DFT results

Q: What does r2SCAN+rVV10 give for an In atom (in CH3In; bonded to C, and to 3 Ta of the surface) of reacted InMe3 (split into CH3In (on Ta) and 2 × CH3 (on Ta)) on pristine tantalum (110) substrate (coverage 0.81 per nm²) (remark: other products may be lower)?
A: The bond length In-C is 2.15 Å, the shortest bond length In-Ta (to the surface) is 2.94 Å, the longest bond length In-Ta (to the surface) is 2.97 Å and the height above the adsorbate-free surface's top heavy atom is 2.4 Å.